DFT results

Hf₃S₅Se (space group R3) by r2SCAN+rVV10 => mean electron mass 0.59 electron masses
In2CoAu3Sn3 (space group P3m1) by r2SCAN (remark: not the ground state) => energy of formation -0.03 eV per atom